Computed values

r2SCAN predicts that fcc Cu symmetric tilt Σ5 (310)/[001] GB with Sb solute (one solute per 0.81 nm² of GB, occupying the most loosely packed Cu site) (remark: this method missed its lab check) has an energy of the segregated solute minus that of the solute on a substitutional site in bulk Cu of -1.00 eV.
r2SCAN predicts that S at the Cu(111)/TaN(0001) coincidence interface with Ta-terminated WC-type TaN (substituting on the most compressed Cu site, one solute atom per 0.66 nm², matched at 4:3 surface cells, rotated by 30°, TaN strained by -0.6% and -0.6%) (remark: not checked against measurements; an idealized interface, with no sites tried inside the TaN) has an energy of the segregated solute minus that of the solute on a substitutional site in bulk Cu of 0.05 eV.
RPBE predicts that Mn segregated to the coincidence interface between Cu(001) and TiN(001) (one solute atom per 0.83 nm², with TiN strained 1.5% and 1.5% to fit a 13:9 surface-cell match at 33.7° rotation) (remark: not checked against measurements; an idealized interface, with no sites tried inside the TiN) has a solute segregation energy to the lowest-energy site from a substitutional site in bulk Cu (negative if bound) of -0.50 eV.
r2SCAN gives In-segregated Cu(111)/Ru(0001) coincidence interface (substituting on the most compressed Cu site, one solute atom per 0.72 nm², matched at 13:12 surface cells, rotated by 16.1°, Ru strained by -2.7% and -2.7%) (remark: not checked against measurements; an idealized interface, with no sites tried inside the Ru) an energy of the segregated solute minus that of the solute on a substitutional site in bulk Cu of 0.08 eV.
r2SCAN predicts that interfacial Cl at coincident Cu(111)/w-AlN(0001̄) (N-terminated) (one solute atom per 0.72 nm², with AlN strained -2.2% and -2.2% to fit a 13:9 surface-cell match at 13.9° rotation) (remark: not checked against measurements; an idealized interface, with no sites tried inside the AlN) has a solute segregation energy to the lowest-energy site from a substitutional site in bulk Cu (negative if bound) of -1.47 eV.
r2SCAN gives F at the Cu(111)/bcc Ta(110) coincidence interface (0.78 nm² of interface per solute atom, supercell with 14:10 surface cells, rotation angle 10.2°, in-plane strains in Ta of 3.1% and -2.7%) (remark: not checked against measurements; an idealized interface, with no sites tried inside the Ta) a solute segregation energy to the lowest-energy site from a substitutional site in bulk Cu (negative if bound) of -1.64 eV.